## beta-Ga2O3 (C2/m), Te on O's site, on the O site with 4 Ga neighbours at a mean 2.01 Å, net spin 0 μB at charge +6 and 1 μB at charge +5, in a metastable form at charge +5
DD-r2SCAN results
remark: it has rearranged away from the named sites; the same atoms are lower as another defect; one charge is never the lowest (negative U); an unsure charge correction; from an extrapolated curve; such values missed their lab check
relaxation energy in charge state +5, from the equilibrium geometry of charge state +6: 1.90 eV